Task: estimate the rev-vdW-DF2 result for OC(O)CC(O)CO adsorbed on Cu(111) (remark: some starts fell apart, so it may be short-lived).
Answer: total net Bader charge summed over the adsorbate atoms -1.20 e, work function shift on adsorption at 1 adsorbate per 0.9 nm² 1.47 eV and upper end of the adsorbate's harmonic vibrational spectrum 1771 cm-1

Q: What does a mean-field microkinetic model on optB88-vdW//rev-vdW-DF2 (worse than guessing on published processes) give for thermal ALD of TaSi2 on Si-terminated TaSi2(10-12) from Ta((CH3)3CN)(N(CH3)2)3, then Si3H8 (doses: 10 Pa for 2 s then 100 Pa for 10 s, with 5 s purges) (remark: this model missed its lab check; growth from the precursor alone may be false; the model has no sink for the precursor's carbon, so any that stays limits growth; saturation is unsure, as dense layers rebuild the surface; no growth of TaSi2, with solid SiC favoured; that may be false, as this functional puts deposition too far uphill)?
A: The net growth per cycle (GPC) of Si at 200 °C is 0.00 atoms/nm² and the net growth per cycle (GPC) of Ta at 200 °C is 0.00 atoms/nm².

Q: What does r2SCAN+rVV10 with HSE06 band edges give for the C<sub>As</sub> defect in arsenic triselenide (space group C2/m, No. 12) (4i lattice site bonded to 3 Se, mean bond length 2.47 Å, best-case growth environment, elemental-referenced chemical potentials of 0 eV (C) and -0.31 eV (As)) (remark: not checked against measurements)?
A: The energy of formation for net charge +1 with the electron chemical potential at the VBM is 2.28 eV, the energy of formation for net charge 0 with the electron chemical potential at the VBM is 3.28 eV, the energy of formation for net charge -1 with the electron chemical potential at the VBM is 3.76 eV and the ΔH<sub>f</sub> (E<sub>F</sub> = E<sub>VBM</sub> + E<sub>g</sub>/2) is 2.81 eV.

Task: estimate the r2SCAN on HSE06 geometries result for the Zn<sub>Si</sub> defect in low quartz (silica) (charge -1, spin 1/2, about C2 symmetry, nucleus: O with 2 Si at 1.61 to 1.63 Å, 2.56 Å from the atom with the most spin, mean of 2 alike) (remark: in a test radical the isotropic part was over 25% off the all-electron value).
Answer: isotropic ¹⁷O hyperfine constant A<sub>iso</sub> -0.27 MHz and anisotropic part b of the ¹⁷O hyperfine interaction (A∥ = a<sub>iso</sub> + 2b) -1.59 MHz

Q: What does DFT (r2SCAN) give for an O vacancy holding one H in amorphous In-Sn oxide (In:Sn = 9:1) (charge +1, with H bonded to In at 1.94 Å, In at 2.26 Å, and 2.61 Å from the nearest O) (remark: a learned potential made the glass; this method's wavenumbers just missed their lab check)?
A: The harmonic ν<sub>max</sub> of H is 1148 cm-1 and the q<sub>Bader</sub>(H) is -0.50 e.

Q: What does PBE0-D3(BJ)//ωB97X-D3(BJ) give for gaseous InH(NMe2)2 (name: bis(dimethylamido)hydridoindium) (remark: not checked against measurements)?
A: The IP_vert is 7.14 eV, the adiabatic ionization potential is 6.98 eV, the EA_ad is 0.61 eV and the vertical detachment energy of the anion is 1.56 eV.

Q: What does a mean-field microkinetic model on optB88-vdW//rev-vdW-DF2 (worse than guessing on published processes) give for the thermal ALD recipe for CoSi<sub>2</sub> on silicon-terminated CoSi<sub>2</sub>(111) with CoCl<sub>2</sub>·TMEDA dosed before Si<sub>3</sub>H<sub>8</sub> (doses: 10 Pa for 2 s then 100 Pa for 10 s, with 5 s purges, tmeda: tetramethylethylenediamine) (remark: this model missed its lab check; growth from the precursor alone may be false; the precursor already loosens a ligand as it lands; the model has no sink for the precursor's carbon, so any that stays limits growth; no sign that the precursor is stable; some by-products' volatility is assumed; saturation is unsure, as dense layers rebuild the surface; a dose's limit may be the assumed depth at some temperatures)?
A: The ALD process window, max. temperature (50–400 °C scanned) is 400 °C.

Q: What does rev-vdW-DF2 give for Mo(NH)(OH)_ads → Mo(OH)_ads + NH_ads on Mo<sub>2</sub>N(001) (β phase, Mo/N surface termination)?
A: The Mo-N bond length in the transition state (breaking bond) is 2.79 angstrom, the absolute value of the transition-state imaginary frequency, frozen slab is 303 cm-1, the Bader charge on the adsorbate in the transition state (net) is -0.67 e and the zero-point energy contribution to the forward activation barrier is -0.07 eV.

Q: What does HSE06 on r2SCAN geometries give for an H atom (neighbours In at 1.77 Å (which has 4 O); nearest O at 2.69 and 2.79 Å) at interstitial H (charge -1; as H on metal; nearest metals In at 1.8 Å, In at 2.9 Å, Zn at 3.3 Å, In at 3.4 Å and Zn at 3.5 Å) in amorphous InGaZnO4 of low density (5.24 g/cm³) (remark: such values missed their lab check, which had only other elements; a learned potential made the glass; usually not the lowest form at this charge)?
A: The quadrupolar coupling C_Q(²H) is 0.050 MHz and the electric field gradient asymmetry parameter is 0.13.

Q: What does DFT (r2SCAN) give for the W<sub>La</sub> defect in A-lanthanum oxide?
A: The nearest-neighbour W–O distance, charge state +3 is 1.94 angstrom, the W off-site displacement, q = +3 is 0.23 angstrom, the nearest-neighbour W–O distance, charge state +2 is 1.92 angstrom, the W off-site displacement, q = +2 is 0.24 angstrom, the nearest-neighbour W–O distance, charge state 0 is 1.88 angstrom and the W off-site displacement, q = 0 is 0.94 angstrom.

Q: What does CCSD(T)//ωB97X-D3(BJ) give for the gas-phase dissociative ionization e⁻ + TiEtCl2 → TiCl2 + C2H5⁺ + 2 e⁻ (remark: not checked against measurements)?
A: The thermochemical reaction threshold ΔE(0 K) is 10.60 eV.

Task: estimate the optB88-vdW on rev-vdW-DF2 geometries result for an ordered monolayer of the thiol C11H22S (R-SH → RS* + H*, R = undec-10-enyl, H* on a surface anion) on bare m-HfO<sub>2</sub>(-111) surface (remark: not checked against measurements; a small difference, which magnifies errors; at one density or more, protons moved, so the layer isn't quite the equation's product).
Answer: differential reaction energy per molecule from 2.29 to 4.58 molecules/nm² (negative = favorable) -1.9 eV

Q: What does transition-state theory on r2SCAN+rVV10 give for one NO molecule in hydrogenated a-SiCN containing 39 atom % H (Si<sub>36</sub>N<sub>22</sub>C<sub>28</sub>H<sub>54</sub> supercell) (one amorphous cell, at the diffusion path's bottleneck, nearest atom 1.97 Å from its center in the gas-free matrix, minimum penetrant–matrix distance N–H 2.09 Å) (remark: not checked against measurements; the glass is a bond-switching model; the search can miss sites where the gas takes an electron or reacts; uncertain by an order of magnitude or more; a real film may be far more permeable)?
A: The decimal logarithm of the permeability P (mol m⁻¹ s⁻¹ Pa⁻¹) of that simulation cell in the dilute-gas limit at 25 °C is -18.3, the decimal logarithm of the permeability P (mol m⁻¹ s⁻¹ Pa⁻¹) of that simulation cell in the dilute-gas limit at 200 °C is -17.2 and the decimal logarithm of the permeability P (mol m⁻¹ s⁻¹ Pa⁻¹) of that simulation cell in the dilute-gas limit at 400 °C is -16.5.

Task: estimate the LAK on r2SCAN geometries result for an O atom (bonded to 2 Ga and 1 Zn; 3.62 Å from the defect) at interstitial H (charge +1; as a hydroxyl; nearest metals Zn at 2.4 Å, Ga at 2.5 Å, In at 2.7 Å, Zn at 2.8 Å and Ga at 3.1 Å) in amorphous oxide with a metal composition of In:Ga:Zn = 2:1:1 (remark: such values missed their lab check; a learned potential made the glass).
Answer: C_Q(¹⁷O) 4.44 MHz

Q: What does rev-vdW-DF2 give for the reaction H2* → 2 H* on Al/Sc-terminated Al3Sc(111) precovered with 10.3 H per nm² (cell cross-section 1.16 nm^2)?
A: The d(H–H) at the saddle point for the bond being cleaved is 1.09 angstrom, the absolute value of the transition-state imaginary frequency, frozen slab is 1130 cm-1, the Bader charge on the adsorbate in the transition state (net) is -0.74 e and the zero-point energy contribution to the forward activation barrier is -0.12 eV.

Q: What does RPBE at r2SCAN's lattice give for the Si<sub>i</sub> defect in diamond cubic silicon (charge state 0, Cs symmetry, close to C2v) (remark: the structure may be metastable in r2SCAN)?
A: The ⟨d(Si–Si)⟩ over 2 Si neighbors of the defect Si (64-site cell, single k-point) is 2.378 angstrom.

Q: What does r2SCAN+rVV10 give for Rh/InSe monolayer with one upper-face Se monovacancy (one Rh atom, no substrate) (adsorption from the upper side, relaxed) (remark: this method missed its lab check)?
A: The atom height above the monolayer mid-plane is 2.69 angstrom.

Q: What does DFT (r2SCAN) give for H interstitial in amorphous In-Ga-Zn-O (In:Ga:Zn = 2:3:1) (averaged over O sites with 2 Ga + 1 Zn neighbours) (remark: a learned potential made the glass; not checked against measurements)?
A: The E − ⟨E⟩ over O sites at q = +1 is -0.08 eV.

Q: What does RPBE on r2SCAN geometries give for tungsten diffusing by the vacancy mechanism in copper dialuminide (space group I4/mcm, No. 140) (at an Al lattice site with a paired Al vacancy, rich limits bounded by the pure elements or by spontaneously forming vacancies, no competing compounds included) (remark: the same calculation in r2SCAN missed its lab check; diffusion in real samples may be far faster)?
A: The Cu-rich activation energy for diffusion via equilibrium vacancies is 1.96 eV and the Al-rich activation energy for diffusion via equilibrium vacancies is 2.18 eV.

Q: What does DFT (r2SCAN) give for an interstitial Al atom in borosilicate glass with a B:Si ratio of 4:15 (charge state 0, averaged over the lowest-energy site in each cell) (remark: the glass is a bond-switching model)?
A: The Al Bader charge is 2.21 e and the net magnetic moment (spin) is 1 Bohr magnetons.

Q: What does DFT-PBEsol give for interstitial N at the metastable form of the coincidence interface of NiAl(110) with N-terminated wurtzite AlN(000-1) (one solute atom per 0.93 nm², matched at 8:11 surface cells, rotated by 12.4°, AlN strained by 3.7% and -2.7%) (remark: the same calculation in r2SCAN missed its lab check; an idealized interface, with no sites tried inside the AlN; the clean interface may be only metastable; the conductor would break within itself first; the fracture surfaces are metastable; includes a transfer of charge that parted faces wouldn't have)?
A: The ΔW<sub>sep</sub> per solute atom (Rice-Wang), solute on the AlN fracture surface, negative for embrittlement is -0.50 eV.

Q: What does LAK on r2SCAN geometries give for an In atom (bonded to 6 O; 3.41 Å from the defect) at interstitial H (charge +1; as a hydroxyl; nearest metals Ga at 2.3 Å, Zn at 2.5 Å, In at 2.5 Å, Ga at 2.6 Å and Zn at 2.9 Å) in amorphous oxide with a metal composition of In:Ga:Zn = 2:1:2 (remark: such values missed their lab check, which had only other elements; a learned potential made the glass)?
A: The ¹¹⁵In quadrupolar coupling constant C_Q is 335 MHz.

Task: estimate the HSE06 on r2SCAN+rVV10 geometries result for polar orthorhombic (Pca21) HfO2 with Sr on 3.12% of the cation sites and compensating vacancies on 1.56% of the O sites ((111) film at 0% biaxial strain, one quasi-random Hf31SrO63 cell, uniform polarization reversal with oxygen crossing the cation planes, through Pbcm).
Answer: calculated band-gap energy (at the transition state) 5.02 eV

Q: What does binary-encounter-Bethe (BEB) theory on Hartree-Fock orbitals with an ωB97M-V threshold give for gaseous Hf(tBu)(OMe)3 (name: (tert-butyl)trimethoxohafnium) (remark: not checked against measurements; Hartree-Fock's electronic state may differ from DFT's)?
A: The total ionisation cross section σ<sub>ion</sub> for 8 eV electrons is 0.0356 Å², the total ionisation cross section σ<sub>ion</sub> for 10 eV electrons is 0.497 Å², the total ionisation cross section σ<sub>ion</sub> for 12 eV electrons is 0.959 Å², the total ionisation cross section σ<sub>ion</sub> for 15 eV electrons is 3.27 Å², the total ionisation cross section σ<sub>ion</sub> for 20 eV electrons is 8.84 Å² and the total ionisation cross section σ<sub>ion</sub> for 30 eV electrons is 17.7 Å².